Calculated properties

When Co on Mg's site in MgO (Fm-3m) (net spin 1 μB at charge +2 and 0 μB at charge +1) is calculated with DD-r2SCAN (remark: the spin is unsure; a lower electronic state was found; such values missed their lab check), the vertical emission energy if radiative (electron capture at charge +2) is 6.47 eV, the vertical photoionization energy (electron release from charge +1) is 8.37 eV, the vertical emission energy if radiative (hole capture at charge +1) is 0.25 eV and the vertical photoionization energy (hole release from charge +2) is 2.15 eV.

We ran HSE06 hybrid DFT on Ir on Si's site in HfSiO4 (I41/amd) and found that its zero phonon line (hole capture at charge -1) is 3.85 eV, its relaxation energy (hole capture at charge -1) is 0.84 eV, its mean phonon energy (hole capture at charge -1) is 84 meV, its lower bound on the Huang Rhys factor (hole capture at charge -1) is 10.0, its classical barrier to nonradiative capture (hole capture at charge -1) is 2.70 eV and its emission peak if radiative (hole capture at charge -1) is 3.01 eV.

When a free-standing 1.19 nm thick (110) film of ScAl (Pm-3m) (5 atomic layers, 300 K, current along [001]) is calculated with r2SCAN meta-GGA (remark: not checked against measurements), the ballistic conductance per width (Fermi level shifted by -0.2 eV) is 4.95 G₀/nm, the ballistic conductance per width (Fermi level shifted by -0.1 eV) is 5.41 G₀/nm, the ballistic conductance per width (Fermi level shifted by +0.1 eV) is 6.80 G₀/nm and the ballistic conductance per width (Fermi level shifted by +0.2 eV) is 7.08 G₀/nm.

We ran HSE06 on r2SCAN+rVV10 geometries on layered hexagonal AlN co-doped with 8.33 cat% Sr and 8.33 cat% Ti, held flat (fully relaxed, single Al$_{40}$Sr$_{4}$Ti$_{4}$N$_{48}$ SQS) (remark: this method missed its lab check) and found that its theoretical band gap (counting any defect levels) is 2.3 eV.

We ran r2SCAN meta-GGA on InAs (F-43m) (stretched along [111] with all other stress components relaxed to a constant 2 GPa hydrostatic tension, stress and strain in excess of their hydrostatic values) and found that its transverse strain (along [1-10], at 1% tensile strain) is -0.2 %, its transverse strain (along [1-10], at 2.5% tensile strain) is -0.4 %, its transverse strain (along [1-10], at 5% tensile strain) is -0.8 %, its transverse strain (along [1-10], at 7.5% tensile strain) is -1.1 %, its transverse strain (along [1-10], at 10% tensile strain) is -1.3 % and its transverse strain (along [1-10], at 12.5% tensile strain) is -1.4 %.

When an O atom (bonded to 3 Al at 1.81 to 1.88 Å; 0.6 Å into the amorphous Al2O3 from the interface) in a stack of amorphous Al2O3 on amorphous InGaZnO4 is calculated with r2SCAN ΔSCF on HSE06 geometries (remark: atoms' shifts narrowly missed their lab check; one small model of the interface), the core-level O 1s binding-energy shift (relative to the mean line inside the amorphous Al2O3) is -0.27 eV.

When a N atom occupying an O lattice site neighboring a Sc atom occupying a Hf lattice site in monoclinic HfO$_{2}$ (lowest formation energy configuration for each q) is calculated with r2SCAN meta-GGA (remark: the supercell may bias an open shell's anisotropy; not checked against measurements), the slope of the formation energy with tensile biaxial strain in the (001) plane (charge +1, Fermi level at the valence band top) is -31 meV/% and the slope of the formation energy with tensile strain under uniaxial stress along [100] (charge +1, Fermi level at the valence band top) is -27 meV/%.

We ran HSE06-D3//r2SCAN+rVV10 on SiH(NMe2)3 adsorbed on bare hexagonal La2O3(0001) (adsorbed without dissociation, 0.83/nm²) (remark: not checked against measurements) and found that its adsorption energy (negative if bound) is -1.80 eV.

We ran r2SCAN meta-GGA on interstitial O in W2C (P-31m) (most stable site, O next to 4 W and 3 C) and found that its Bader charge of O is -1.21 e and its Bader volume of O is 8.5 Å³.

We ran DD-PBE0 on r2SCAN geometries on an extra La atom in organosilicate glass (SiCOH) with one methyl group to each Si (net charge +1, mean of the cells) (remark: not checked against measurements; the glass is a bond-switching model; a saddle is unconfirmed; a lower path may be missing) and found that its barrier to migrate 10 Å from its lowest site is 3.60 eV.

When a near-interface V_Al in a pseudomorphic Al$_{0.25}$Ga$_{0.75}$N/GaN(0001) heterostructure (1.0 Å deep in Al$_{0.25}$Ga$_{0.75}$N, from interface 2 (N-polar (000-1) GaN against Al$_{0.25}$Ga$_{0.75}$N), 4-fold N coordinated) is calculated with TASK (remark: one site in one model; one charge is only metastable; the defect moves or rebonds away from this site; a broken-symmetry spin state; the same calculation in HSE06 missed its lab check), the transition level above valence band of GaN (+2/+1) is -0.34 eV.

When a Zn atom (neighbours O at 1.87, 1.94, 2.05 and 2.14 Å; nearest metal Zn at 2.78 Å; 2.74 Å from the defect) at an O vacancy (charge +2; the missing O was bonded to 2 In and 2 Zn; nearest metals In at 2.3 Å, In at 2.5 Å, Zn at 2.5 Å, Zn at 2.7 Å and Zn at 2.8 Å) in a-InGaZnO (In:Ga:Zn = 5:1:3) is calculated with r2SCAN ΔSCF (remark: not checked against measurements; a learned potential made the glass; includes a lasting rearrangement of the glass; without the cell's charged background, about 0.2 eV higher per unit of positive charge), the core-level Zn 2p binding-energy shift (relative to its element's mean in the defect-free film) is 0.47 eV.

We ran RPBE//r2SCAN+rVV10 on the reaction Cl(g) → Cl(surface) on initially clean Ir(100) after adsorption of 3.4 Cl atoms per nm² (simulation cell with a 1.18 nm² cross-section parallel to the surface) (remark: r2SCAN+rVV10 missed its lab check) and found that its mean reaction energy (from zero up to this coverage) is -2.89 eV.

We ran DFT (PBEsol) on the band of the bend of OH bonded to Mo and Si (the higher in wavenumber of 2 such; one mode per cell) at the reacting site after the step O-H* + MoO2Cl2 → O-MoO2Cl* + HCl on 4H-SiC(0001) surface with each topmost Si atom terminated by one OH group (cell covering 1.0 square nanometres) (remark: not checked against measurements; an idealized termination; the product may have lower forms) and found that its infrared intensity (per cell, field normal to the surface) is 200 km/mol.

We ran rev-vdW-DF2//r2SCAN+rVV10 on the reaction InCl(g) → InCl* (adsorption of a growth species) on β phase of the c(4×4) reconstruction of clean AlAs(001) (calculated in a cell of 1.28 square nanometers) (remark: not checked against measurements; a bond of the slab itself opens) and found that its adsorption energy (negative if bound) is -0.64 eV.

When the reaction Al(CH3)2Cl* → Al(CH3)Cl* + CH3* on Al/Co-terminated CoAl(110) precovered with 6.6 CH3 per nm² (0.91 nm² cell) is calculated with harmonic transition-state theory on RPBE//rev-vdW-DF2 (remark: the barrier may be too high, as the path starts above the reactants' lowest state; the saddle has no imaginary mode on a rigid slab; may be too fast, as any rise to the separated fragments isn't counted), the log10 of the reaction probability per collision from the gas (300 °C, if the layer doesn't block it) is -26.6.

We ran r2SCAN meta-GGA on a regular Ge-Ge bond with added F near the interface of nitrided GeO2 on Ge(001) (1.1 Å into the Ge from interface 2) (remark: one site in one model; not checked against measurements) and found that its binding energy (positive if bound) relative to interstitial F 7.0 Å into the Ge (Fermi level at the VBM of Ge) is 0.83 eV and its binding energy (positive if bound) relative to interstitial F 7.0 Å into the Ge (Fermi level at mid-gap of Ge) is 0.56 eV.

When the complex of Rh(CH3)Cl2 with In(CH3)2Cl formed when RhCl3 and In(CH3)3 exchange ligands in the gas phase (total electron spin 0) is calculated with ωB97X-D3(BJ) (remark: a ground state's spin is unsure), the entropy at 298 K and 1 bar relative to the separated reactants is -201.1 J/(mol K).

When B$_{\mathrm{i}}$ migration in Nb$_{4}$N$_{3}$ (I4/mmm) (on the way B takes a site of N and pushes that atom out, at the highest saddle for diffusion in three dimensions, B next to 6 Nb, host N displaced off the lattice sites) is calculated with r2SCAN meta-GGA (remark: rough, from a coarse k-mesh), the relaxation volume is 10.9 Å³.

When a rearranged form of fluorinated α-Al2O3(1-102), with terminal F and bridging F, after adsorbing 6.6 HF per nm² (simulation cell with a 1.22 nm² cross-section parallel to the surface) is calculated with r2SCAN+rVV10 (remark: a rebuilt layer, which a real surface needn't reach; from a provisional projection), the mean ICOHP of the intact back bonds to Al before the modification (lifted surface F bonded to 1 H of the added atoms) is -4.85 eV and the mean ICOHP of the intact back bonds to Al after the modification (lifted surface F bonded to 1 H of the added atoms) is -5.65 eV.

We ran HISS on interstitial H near the interface of amorphous HfO2 on amorphous In2O3 (3.4 Å into the amorphous HfO2 from interface 1, bonded to 1 O at charge +1, bonded to 2 Hf at charge -1, Fermi level at the VBM of amorphous In2O3, against H2 molecules) (remark: one site in one model; its depth differs with its charge; not checked against measurements) and found that its formation energy (charge +1) is -4.09 eV.

When a free-standing (0001) film of 7 cation layers cut from wurtzite (P63mc) ZnO (2×2 cell, with 2 × (OH⁻ added on the positive face and H⁺ added on the negative face), doped with 1 Be for Zn per 36 Å² cell, dopants in the outermost cation layer at the polarization's positive face) is calculated with one-shot HSE06 on r2SCAN+rVV10 orbitals and geometries (remark: not checked against measurements), the solution energy (taking up wurtzite BeO and giving off wurtzite ZnO) is 0.463 eV per Be.

When an O atom (bonded to 1 In, 1 Ga and 2 Zn; 3.31 Å from the defect) at an O vacancy holding two H (charge +2; as one H on metal and a hydroxyl; the missing O was bonded to 4 Zn; nearest metals Zn at 1.8 Å, Zn at 2.1 Å, Zn at 2.7 Å, Zn at 2.9 Å and Ga at 3.5 Å) in amorphous In-Ga-Zn oxide (In:Ga:Zn = 1:3:6) is calculated with LAK on r2SCAN geometries (remark: such values missed their lab check; a learned potential made the glass), the quadrupole coupling C_Q of ¹⁷O is -3.45 MHz.

We ran PBEsol ΔSCF on r2SCAN geometries on an In atom occupying a Zn lattice site neighboring a Li atom occupying a Zn lattice site in wurtzite ZnO (charge 0, atom: Li with 4 O at 1.94 to 2.00 Å, part of the defect) (remark: such values missed their lab check, which had only other elements) and found that its core-level Li 1s binding-energy shift (relative to Li on Zn's site at charge -1) is 0.45 eV.